Computed values

- orthorhombic tantalum(V) nitride: DFT-r2SCAN lattice thermal conductivity along a at 300 K by the Boltzmann equation in r2SCAN 16.57 W/(m K), lattice thermal conductivity along b at 300 K by the Boltzmann equation in r2SCAN 11.01 W/(m K), lattice thermal conductivity along c at 300 K by the Boltzmann equation in r2SCAN 13.65 W/(m K), free path beyond which half of the heat is carried at 300 K by the Boltzmann equation in r2SCAN 76.3 nm, mean lattice thermal conductivity with one isotope of each element at 300 K by the Boltzmann equation in r2SCAN 13.75 W/(m K), share of the heat-carrying phonons' scattering that is by four-phonon collisions at 300 K by the Boltzmann equation in r2SCAN 6.0 %
- Sr2La2O5 (space group Cmcm): PBE0 magnetic moment 0.00 μB/atom
- Ag2Te3 (space group Fdd2), (1 1 0)-oriented surface: r²SCAN+rVV10 (remark: perhaps lowered by a distortion) surface energy 0.26 J/m2
- wurtz-stannite Cu2HgSiS4: DFT-HSE06 computed least direct gap 1.69 eV, density 5.14 g/cm³, energy above competing phases -30 meV/atom [measured: density 5.218 g/cm³ (wurtz-stannite, 300 K, X-ray)]